According to r²SCAN+D3(BJ), a neutral S-on-W antisite (next to 3 S and 3 Se) in ordered W$_{0.5}$Mo$_{0.5}$S$_{0.25}$Se$_{1.75}$ [P3m1, trigonal] (cell size N$_{atoms}$ = 36) has an average outward movement of the atoms coordinating the defect site of 0.077 angstrom and a max. displacement of host atoms of 0.155 angstrom. According to DFT (PBE), a neutral Re-site vacancy in VRe$_2$TaO$_8$ [Cmmm, orthorhombic] (cell size N$_{atoms}$ = 24) has an average outward movement of the atoms coordinating the defect site of 0.154 angstrom and a max. displacement of host atoms of 0.274 angstrom. According to DFT (r2SCAN), a neutral C-site vacancy (site 1 of 2) in Pb$_4$C$_3$Ge [P$\bar{4}$m2, tetragonal] (cell size N$_{atoms}$ = 32) has an average outward movement of the atoms coordinating the defect site of -0.193 angstrom and a max. displacement of host atoms of 0.495 angstrom. According to DFT (r2SCAN), a neutral C-site vacancy (next to 2 Mo, 3 Ta and 1 W) in ordered TaW$_{0.5}$Mo$_{0.5}$C$_2$ [Amm2, orthorhombic] (cell size N$_{atoms}$ = 24) has an average outward movement of the atoms coordinating the defect site of 0.042 angstrom and a max. displacement of host atoms of 0.049 angstrom. At the PBE+D3(BJ) level, a neutral Sn-on-S antisite (site 1 of 2) in SnPtS$_2$Se$_2$ [P3m1, trigonal] (cell size N$_{atoms}$ = 24) shows an average outward movement of the atoms coordinating the defect site of 0.046 angstrom and a max. displacement of host atoms of 0.154 angstrom. At the PBE+D3(BJ) level, a neutral Ga-on-Se antisite (site 1 of 2) in InGa3Se2S2 [P3m1] (32-atom cell) shows an average outward movement of the atoms coordinating the defect site of 0.079 angstrom and a max. displacement of host atoms of 0.127 angstrom. According to DFT (PBEsol), a neutral Al-on-In antisite in ordered In$_{0.5}$Al$_{0.5}$P$_{0.5}$Sb$_{0.5}$ [Pmm2, orthorhombic] (cell size N$_{atoms}$ = 32) has an average outward movement of the atoms coordinating the defect site of -0.132 angstrom and a max. displacement of host atoms of 0.133 angstrom. According to DFT (PBEsol), a neutral Ga-on-Ta antisite in Cd$_2$GaTaP$_4$ [Pmm2, orthorhombic] (cell size N$_{atoms}$ = 32) has an average outward movement of the atoms coordinating the defect site of -0.002 angstrom and a max. displacement of host atoms of 0.123 angstrom.